{"formula": "WRuCoCu", "sg": "Pmmm", "xc": "DFT (LDA)", "density of states within about 0.2 eV of the Fermi energy [states/eV per atom]": 0.485, "mean magnitude of the group velocity on the Fermi surface [10⁵ m/s]": 3.279}